| Formula | System | Functional | Average relative displacement of anions and cations on polarization reversal [Å] | Effective anion charge averaged over the switching path [e] |
|---|---|---|---|---|
| wurtzite Al₀.₇₅Sc₀.₂₅N with 2.08% Si on the cation sublattice and 2.08% C on the anion sublattice | stress-free, one quasi-random Al35Sc12SiCN47 cell, uniform polarization reversal through the layered hexagonal structure | r²SCAN+rVV10 | 1.087 | -3.03 |